DFT results

Rh2NiAl4 (R-3m), neutral Ni self-interstitial, 28-atom cell | DFT-HSE06 | N(E) within ~0.4 eV of E_F: 0.240 states/eV per atom
Y8As4PSe3 (R-3m) | r²SCAN+D3(BJ)-ATM | N(E) within ~0.4 eV of E_F: 0.281 states/eV per atom
In5N2As3 (Cm), C dopant on a N site, 1 in 6 | r²SCAN+SOC | N(E) within ~0.4 eV of E_F: 0.160 states/eV per atom
Sc2Cu3Ga (R-3m), Al dopant on a Ga site, 1 in 4 | DFT-PBEsol | N(E) within ~0.4 eV of E_F: 0.821 states/eV per atom
Hf2TaNb3N6 (P3m1), neutral Nb vacancy (site 1 of 3), 48-atom cell | DFT-HSE06 | N(E) within ~0.4 eV of E_F: 0.206 states/eV per atom
inverse trirutile WV2O6, Ta dopant on a vanadium site, 1 in 8 | DFT-PBEsol | N(E) within ~0.4 eV of E_F: 0.477 states/eV per atom | spin polarisation near the Fermi level: 31.32 % | net μ_spin per cell: 6.915 μB | max. atomic spin moment m_s: 1.265 μB
TiRu6Al5 (C2/m), In substituting for Al (site 1 of 3), 1 in 15 | DFT-r2SCAN | N(E) within ~0.4 eV of E_F: 0.726 states/eV per atom
Pd5AuIn6 (P2/m) | DFT-PBEsol | N(E) within ~0.4 eV of E_F: 0.334 states/eV per atom